DFT results

With r2SCAN+U, we obtain for LiCrTcO4 in Cmc21 a largest atomic moment of 2.40 μB, a magnetisation of 0.00 T and a lead of parallel spins over the best other order of -74 meV per magnetic atom.